Calculated properties

HSE gives W substituting for Nb (12-fold site) in Nb5Se4 (I4/m) (1 in 15) (remark: doubtful: the average over energy may be far from the value at the Fermi level itself, and can even change the other way) a DOS within ~0.4 eV of E_F of 0.404 states/eV per atom. TM gives GaSb2Y6 (P31m) a DOS within ~0.4 eV of E_F of 1.336 states/eV per atom. GGA-PBEsol predicts that the neutral tungsten self-interstitial (W_i) in tungsten diarsenide (WAs2) (C2/m) (36-atom cell) has a DOS within ~0.4 eV of E_F of 0.430 states/eV per atom. r²SCAN predicts that a neutral missing iron atom (V_Fe) in C15 Fe2Zr (24-atom cell) has a DOS within ~0.4 eV of E_F of 0.689 states/eV per atom, a spin polarization near the Fermi level of -16.15 %, a net spin magnetization integrated over the cell of 24.84 μB and a largest atomic spin magnetic moment of 2.458 μB. r²SCAN gives a germanium substitutional on silicon (Ge_Si) (site 1 of 2) in Hf2MoPtSi2 (Pmc21) (1 in 8) a DOS within ~0.4 eV of E_F of 0.565 states/eV per atom. r²SCAN+rVV10 predicts that a neutral Se vacancy (site 2 of 2) in Pt3S2Se2Te2 (Cm) (36-atom cell) has a DOS within ~0.4 eV of E_F of 0.283 states/eV per atom. r²SCAN+SOC predicts that a platinum substitutional on palladium (Pt_Pd) in NiPdScSi3 (C2/m) (1 in 8) has a DOS within ~0.4 eV of E_F of 0.359 states/eV per atom. r²SCAN+SOC gives a niobium substitutional on scandium (Nb_Sc) (8-fold site) in Sc5Si3 (P63/mcm) (1 in 30) a DOS within ~0.4 eV of E_F of 0.618 states/eV per atom. HSE gives Sn substituting for Al in Mo5RuAgAl (Pmm2) (1 in 4) a DOS within ~0.4 eV of E_F of 0.465 states/eV per atom. LDA predicts that AsGa2Sb (P21) has a DOS within ~0.4 eV of E_F of 0.388 states/eV per atom. HISS predicts that Ag substituting for Ta (3-fold site) in TaN (P-62m) (16.7% Ag) has a DOS within ~0.4 eV of E_F of 0.224 states/eV per atom. OFR2 predicts that an antimony substitutional on sulfur (Sb_S) (next to 3 Nb) in NbPtS4 (P-3m1) (1 in 16) has a DOS within ~0.4 eV of E_F of 0.332 states/eV per atom. GGA-PBEsol gives a chlorine substitutional on sulfur (Cl_S) (4-fold site) in trivanadium tetrasulfide (V3S4) (P63/m) (6.25% Cl) a DOS within ~0.4 eV of E_F of 0.537 states/eV per atom. HSE predicts that Al2C3Nb2 (C2/m) has a DOS within ~0.4 eV of E_F of 0.285 states/eV per atom. r²SCAN predicts that Al4GaIr5 (P4/mmm) has a DOS within ~0.4 eV of E_F of 0.356 states/eV per atom. GGA-PBEsol gives Cl substituting for Te (site 2 of 2) in ScTe (P63/mmc) (1 in 16) a DOS within ~0.4 eV of E_F of 0.708 states/eV per atom. r²SCAN+SOC gives an arsenic substitutional on germanium (As_Ge) (site 3 of 4) in CGeSi (P1) (1 in 8) a DOS within ~0.4 eV of E_F of 0.165 states/eV per atom. HSE gives a neutral indium antisite on the gold site (In_Au) (site 2 of 2) in Au4InSb (P2/c) (24-atom cell) a DOS within ~0.4 eV of E_F of 0.299 states/eV per atom. r²SCAN+D3(BJ) predicts that C2Mo3N2Nb (P-6m2) has a DOS within ~0.4 eV of E_F of 0.248 states/eV per atom. GGA-PBEsol predicts that a lead substitutional on bismuth (Pb_Bi) in Bi3Pd3Sb (R-3) (1 in 12) has a DOS within ~0.4 eV of E_F of 0.467 states/eV per atom. GGA-PBEsol predicts that AuNiSn4 (P4/mmm) has a DOS within ~0.4 eV of E_F of 0.456 states/eV per atom. GGA-PBEsol predicts that a neutral yttrium antisite on the indium site (Y_In) in InNi2Y (P63/mmc) (32-atom cell) has a DOS within ~0.4 eV of E_F of 0.672 states/eV per atom. GGA-PBEsol gives a chromium substitutional on molybdenum (Cr_Mo) (site 2 of 2) in HfMo2N6Nb3 (P3m1) (1 in 8) a DOS within ~0.4 eV of E_F of 0.387 states/eV per atom, a spin polarization near the Fermi level of 5.17 %, a net spin magnetization integrated over the cell of 1.928 μB and a largest atomic spin magnetic moment of 1.934 μB. r²SCAN+D3(BJ) gives a neutral missing niobium atom (V_Nb) (site 3 of 3) in CNb10Si6 (P-31m) (34-atom cell) a DOS within ~0.4 eV of E_F of 0.435 states/eV per atom.